First-principles data

monoclinic Hf0.5Zr0.5O2, space group P21/c, doped with strontium (3.12% of cation sites) and containing 1.56% compensating oxygen vacancies (cell and ions relaxed to zero stress, single Zr16Hf15SrO63 SQS cell) was studied in r2SCAN meta-GGA, where its direction-averaged clamped-strain static permittivity equals 19.1, its lowest eigenvalue of the clamped static dielectric tensor equals 15.9, its intermediate principal static dielectric constant at constant strain equals 20.0 and its maximum principal value of the clamped static dielectric tensor (constant strain) equals 21.3.
Within r2SCAN meta-GGA, the polar Pca2₁ phase of Hf0.5Zr0.5O2 with 6.25 cat.% Ba and compensating vacancies on 3.12% of O sites (film orientation (111), +2% biaxial strain, Hf15Zr15Ba2O62 simulation cell, one quasi-random structure) (remark: not checked against measurements; the polar phase is strongly distorted) is found to have a direction-averaged clamped-strain static permittivity of 33.0, a static dielectric constant normal to the film at fixed strain of 31.4, a mean electronic dielectric constant of 4.78, a static relative permittivity ε_r along the long axis a at constant strain of 23.5, a static dielectric constant along b at fixed strain of 30.4 and an ε_33^S (static, polar axis c) of 45.0.